Simulation summary

ordered Mg0.25Zn0.75Rh (R-3m), neutral zinc vacancy (site 2 of 2), cell size N_atoms = 32; r2SCAN; electronic density of states near the Fermi level (within about 0.4 eV): 0.825 states/eV per atom
Nb4SiZn (P4/mcc), substitutional aluminum impurity at the silicon site, 1/4 substitution; HSE06; electronic density of states near the Fermi level (within about 0.4 eV): 0.532 states/eV per atom